First-principles data

| crystal | symmetry | case | functional | remark | result |
|---|---|---|---|---|---|
| lithium manganese cobalt oxide Li2Mn2CoO8 | C2/m | -2% biaxial strain in the (001) plane | PBEsol | doubtful | longest center-to-vertex distance in the O coordination polyhedron 1.966 angstrom; ε_⊥ (normal to the (001) plane) 2.036 % |
| Mo2O3S3 | C2/m | at 7.5 GPa | PBEsol | - | longest center-to-vertex distance in the O coordination polyhedron 1.861 angstrom; relative volume variation -4.751 % |
| tungsten molybdenum oxide WMoO6 | P2_1 | +1% biaxial strain in the (001) plane | PBEsol | - | longest center-to-vertex distance in the O coordination polyhedron 2.069 angstrom; ε_⊥ (normal to the (001) plane) -0.239 % |
| barium titanium tin oxide Ba3Ti2SnO9 | Cmmm | -1% biaxial strain in the (001) plane | PBE | - | longest center-to-vertex distance in the O coordination polyhedron 2.087 angstrom; ε_⊥ (normal to the (001) plane) 0.740 % |
| ferberite (ferrous tungstate) | - | +0.8% uniaxial strain along [001] | PBE | - | longest center-to-vertex distance in the O coordination polyhedron 2.132 angstrom; ⟨ε_⊥⟩ -0.232 % |
| SnGeSi6O16 | C2 | +2% biaxial strain in the (010) plane | PBEsol | - | longest center-to-vertex distance in the O coordination polyhedron 1.768 angstrom; ε_⊥ (normal to the (010) plane) -0.049 % |
| GaVO4 | Pmc21 | -1% biaxial strain in the (001) plane | PBE | - | longest center-to-vertex distance in the O coordination polyhedron 1.982 angstrom; ε_⊥ (normal to the (001) plane) 1.025 % |
| zirconium titanium oxide ZrTi3O8 | P2 | +1.6% uniaxial strain along [001] | r²SCAN | - | longest center-to-vertex distance in the O coordination polyhedron 2.195 angstrom; ⟨ε_⊥⟩ -0.486 % |
| zirconium titanate (ZrTiO4) | Pmn2_1 | -1% biaxial strain in the (001) plane | PBEsol | - | longest center-to-vertex distance in the O coordination polyhedron 2.128 angstrom; ε_⊥ (normal to the (001) plane) 1.619 % |
| sinoite (disilicon dinitride oxide) | - | -2.4% biaxial strain in the (001) plane | PBEsol | - | longest center-to-vertex distance in the O coordination polyhedron 1.625 angstrom; ε_⊥ (normal to the (001) plane) 0.409 % |
| Ta2O5 | Cmmm | +2.25% biaxial strain in the (001) plane | PBE | - | longest center-to-vertex distance in the O coordination polyhedron 2.283 angstrom; ε_⊥ (normal to the (001) plane) -0.243 % |
| bismuth titanium aluminum oxide Bi2TiAlO6 | Amm2 | - | PBEsol | - | longest center-to-vertex distance in the O coordination polyhedron 2.261 angstrom |
| hafnium zirconate (HfZrO4) | Pmmn | +1.5% biaxial strain in the (001) plane | r²SCAN | - | longest center-to-vertex distance in the O coordination polyhedron 2.085 angstrom; ε_⊥ (normal to the (001) plane) -0.585 % |
| gallium aluminum oxide GaAlO3 | Cm | +1.5% biaxial strain in the (100) plane | PBEsol | - | longest center-to-vertex distance in the O coordination polyhedron 2.070 angstrom; ε_⊥ (normal to the (100) plane) -1.740 % |
| rhombohedral BiAlO3 | R3c | +2.4% uniaxial strain along [0001], other dimensions held | PBEsol | doubtful | longest center-to-vertex distance in the O coordination polyhedron 1.996 angstrom |
| SnSiO4 | Pmn2_1 | - | PBE | - | longest center-to-vertex distance in the O coordination polyhedron 2.114 angstrom |
| Sn2PO4Cl | Ama2 | -0.8% biaxial strain in the (001) plane | PBEsol | - | longest center-to-vertex distance in the O coordination polyhedron 1.567 angstrom; ε_⊥ (normal to the (001) plane) 0.524 % |
| zirconium hafnium oxide ZrHf3O8 | C222 | -1% biaxial strain in the (010) plane | PBEsol | - | longest center-to-vertex distance in the O coordination polyhedron 2.152 angstrom; ε_⊥ (normal to the (010) plane) 1.332 % |
| germanium(IV) oxide (GeO2) | C2/c | +0.5% biaxial strain in the (001) plane | PBEsol | - | longest center-to-vertex distance in the O coordination polyhedron 1.758 angstrom; ε_⊥ (normal to the (001) plane) -0.147 % |
| potassium tantalum niobium oxide K3TaNb2O9 | Cm | -2% biaxial strain in the (100) plane | PBEsol | - | longest center-to-vertex distance in the O coordination polyhedron 2.117 angstrom; ε_⊥ (normal to the (100) plane) 1.562 % |
| potassium lanthanum titanium oxide KLaTi2O6 | Amm2 | -1% biaxial strain in the (001) plane | PBEsol | - | longest center-to-vertex distance in the O coordination polyhedron 1.978 angstrom; ε_⊥ (normal to the (001) plane) 0.698 % |
| Sr2BiTaO6 | Pmm2 | at 6 GPa | PBEsol | - | longest center-to-vertex distance in the O coordination polyhedron 2.353 angstrom; relative volume variation -7.901 % |
| Ba3B6Ge2O16 | P-1 | -2% biaxial strain in the (001) plane | PBEsol | - | longest center-to-vertex distance in the O coordination polyhedron 1.503 angstrom; ε_⊥ (normal to the (001) plane) 1.103 % |
| SnGeO4 | Pmn21 | -3% biaxial strain in the (010) plane | PBE | - | longest center-to-vertex distance in the O coordination polyhedron 2.115 angstrom |
| lanthanum yttrium hafnium oxide LaYHf2O7 | Imma | +1% biaxial strain in the (100) plane | PBEsol | - | longest center-to-vertex distance in the O coordination polyhedron 2.360 angstrom; ε_⊥ (normal to the (100) plane) -0.751 % |
| BaBiO2Cl | Cmcm | +1% biaxial strain in the (001) plane | LDA | - | longest center-to-vertex distance in the O coordination polyhedron 2.177 angstrom; ε_⊥ (normal to the (001) plane) -0.428 % |
| lanthanum rhenium oxide La3Re2O10 | C2/m | -1.5% biaxial strain in the (001) plane | PBE | - | longest center-to-vertex distance in the O coordination polyhedron 2.053 angstrom; ε_⊥ (normal to the (001) plane) 2.043 % |
| niobium(IV) oxide (NbO2) | Pbca | -1% biaxial strain in the (001) plane | PBE | - | longest center-to-vertex distance in the O coordination polyhedron 2.203 angstrom; ε_⊥ (normal to the (001) plane) 0.796 % |
| BST 50/50 (BaSrTi2O6) | Cm | +4.5% biaxial strain in the (001) plane | PBEsol | - | longest center-to-vertex distance in the O coordination polyhedron 2.287 angstrom; ε_⊥ (normal to the (001) plane) -3.114 % |
| ruthenium iridium oxide Ru3IrO8 | Cmmm | +2% biaxial strain in the (010) plane | r²SCAN | doubtful | longest center-to-vertex distance in the O coordination polyhedron 2.028 angstrom |
| H2PbAlO2F3 | P-1 | - | PBE | - | longest center-to-vertex distance in the O coordination polyhedron 0.984 angstrom |
| yttrium orthoniobate (YNbO4) | P2/c | +1.5% biaxial strain in the (010) plane | PBE | - | longest center-to-vertex distance in the O coordination polyhedron 1.985 angstrom; ε_⊥ (normal to the (010) plane) -1.494 % |